Simulation summary

Q: What does r2SCAN+rVV10 give for the reaction N-H* + Mo(NtBu)2(NMe2)2 → N-Mo(NtBu)2(NMe2)* + HNMe2 (Mo(NtBu)2(NMe2)2 = bis(tert-butylimido)bis(dimethylamido)molybdenum) on a-Si$_{3}$N$_{4}$ with 4.3 NH$_{2}$/nm² and 4.3 NH/nm² (2.33 nm² cell) (remark: one patch of a glass that a learned potential made; the slab has a lower form)?
A: The H–N separation at the saddle point for the bond that forms is 1.35 Å, the Mo–N separation at the saddle point for the bond that forms is 2.37 Å, the d$_{TS}$(N–H) of the bond cleaved in the reaction is 1.27 Å, the d$_{TS}$(Mo–N) of the bond cleaved in the reaction is 2.20 Å, the lower bound on the imaginary frequency along the reaction coordinate at the transition state is 1035 1/cm and the ZPE correction to E$_{TS}$ (reference: separated reactants) is 0.02 eV.

Q: What does r2SCAN+rVV10 give for the reaction O-SiMe2(NMe2)* + H → O-SiMe2* + HNMe2 (ligand's removal by a hydrogen atom; following O-H* + SiMe2(NMe2)2 → O-SiMe2(NMe2)* + HNMe2; the grafted Si is bonded to one O of the surface) on OH-terminated α-cristobalite SiO$_{2}$(101), 4.9 single SiOH/nm² (1.63 nm² cell) (remark: the saddle covers only part of the step)?
A: The R(H-N) in the transition-state geometry, new bond is 1.27 Å, the TS bond length of the Si–N bond that is cleaved is 1.80 Å and the ν$_{i}$(TS), lower bound is 617 1/cm.